First-principles data

When Rb2PtCl4 (P4/mmm) (+3% uniaxial strain along [110], other dimensions held) is calculated with DFT (PBE), the energy relative to the unstrained cell is 2.142 meV/atom and the uniaxial stress, positive in tension is 0.692 GPa.